a-InGaZnO4 (cooling rate 270 K/ps), O atom (bonded to 2 Ga and 1 Zn at 1.84 to 1.99 Å), pristine, quenched model 8 by HSE06 on r2SCAN geometries (remark: such values missed their lab check; a learned potential made the glass) -> quadrupole coupling C_Q of ¹⁷O 4.51 MHz